First-principles data

Crystal & System & Functional & Remark & Initial-state Al 2p core-level shift ΔE$_{B}$ with respect to the perfect crystal for the atom at 2.1 Å from the defect centre [eV] & Initial-state Al 2p core-level shift ΔE$_{B}$ with respect to the perfect crystal for the atom at 2.3 Å from the defect centre [eV] & Initial-state Al 2p core-level shift ΔE$_{B}$ with respect to the perfect crystal for the atom at 2.8 Å from the defect centre [eV] & Initial-state Al 2p core-level shift ΔE$_{B}$ with respect to the perfect crystal for the atom at 3.2 Å from the defect centre [eV] & Initial-state Al 2p core-level shift ΔE$_{B}$ with respect to the perfect crystal for the atom at 4.8 Å from the defect centre [eV] \\
\hline
alpha-alumina & C–Mg complex (C$_\text{O}$–Mg$_\text{Al}$), charge +1 & r2SCAN meta-GGA & such values missed their lab check, which had only other elements & 0.24 & -0.05 & 0.59 & 0.62 & 0.63 \\